Computed values

RPBE predicts that NiFeBAs [Pm] (at a pressure of 6 GPa) has a density of electronic states g(E) within roughly 0.2 eV on either side of the Fermi level of 0.530 states/eV per atom, a spin polarisation in the vicinity of the Fermi level of -26.88 % and a largest single-site spin moment (m_max) of 0.959 μ_B.
WC predicts that In2CdGeO6 [P-6m2] has a density of electronic states g(E) within roughly 0.2 eV on either side of the Fermi level of 0.082 states/eV per atom.
DFT (r2SCAN) predicts that the Ti-Ru-Al compound Ti2Ru3Al3 [P-4m2] (-0.8% (100) biaxial strain) has a density of electronic states g(E) within roughly 0.2 eV on either side of the Fermi level of 0.469 states/eV per atom.
DFT-PBE gives B2 RuAl [Pm-3m] a density of electronic states g(E) within roughly 0.2 eV on either side of the Fermi level of 0.752 states/eV per atom and a mean Fermi velocity ⟨vF⟩ of 5.804 10⁵ m/s.
DFT (r2SCAN) gives a sheet of Ta2Nb2TeSe7 a density of electronic states g(E) within roughly 0.2 eV on either side of the Fermi level of 0.590 states/eV per atom.
DFT-PBE predicts that the Ni-Ag-Sn compound Ni3Ag3Sn2 [Pmm2] (constrained to the Ni3Pd3Sn2 lattice) has a density of electronic states g(E) within roughly 0.2 eV on either side of the Fermi level of 0.544 states/eV per atom.
LDA (VWN) gives Hf2MoN3 (hafnium molybdenum nitride) [Immm] a density of electronic states g(E) within roughly 0.2 eV on either side of the Fermi level of 0.377 states/eV per atom.
DFT-PBEsol predicts that Sn2NbTiO6 [I4mm] (-1.5% biaxial strain in the (001) plane) has a density of electronic states g(E) within roughly 0.2 eV on either side of the Fermi level of 0.239 states/eV per atom, an E_strain of 2.874 meV/atom and an average in-plane stress (σxx + σyy)/2 (tensile > 0) of -2.182 GPa.